Simulation summary

Q: What does SevenNet-l3i5 (machine-learned potential) give for GaIn4As5 [Imm2]?
A: The energy of formation is -0.25 eV/atom.

Task: estimate the HSE12s result for CsCl-type cobalt monosilicide (ε = +1% along [001], all other strain components zero).
Answer: net moment 0.47 μB/atom

Task: estimate the hybrid DFT (HSE06) result for Ti4PbO9 [C2].
Answer: calculated band gap 4.32 eV

Q: What does TM give for Mn2GeSe4 [Cmmm] (remark: not the ground state)?
A: The net moment is 0.00 μB/atom.